First-principles data

With B3LYP-D4/C-PCM, we obtain for the initial intermediate of aqueous F⁻ cleavage of the Si-Ge bond in Si(OH)3-Ge(SiH3)3, a cluster model for SiGe (3 further explicit waters, etchant at 1 mol/L, associative path; at this point: adduct) a distance between the central Si and the leaving Ge of 2.407 Å, a length of the new Si-F bond of 1.821 Å and an angle θ between the newly formed bond and the bond to the leaving group (LG) of 86 deg.
Calculations on the intermediate in the aqueous oxidation of the Si-Ge bond of Si(OH)3-GeH3 (a cluster model of SiGe) by peracetic acid with HF (3 further explicit waters, etchant at 1 mol/L, its parts already together, multistep oxidation; at this point: adduct) with B3LYP-D4/C-PCM yield a distance between the central Si and the leaving Ge of 2.416 Å.
Calculations on the second TS in the H3O⁺-mediated acidic hydrolysis of the Si-Ge linkage of Si(GeH3)2(OH)-GeH3, a SiGe cluster, in water (3 further explicit waters, etchant at 1 mol/L, direct path with no adduct; at this point: 3 H transfers) with B3LYP-D4/C-PCM yield a distance between the central Si and the leaving Ge of 4.229 Å and a magnitude of the imaginary vibrational frequency of 872 1/cm.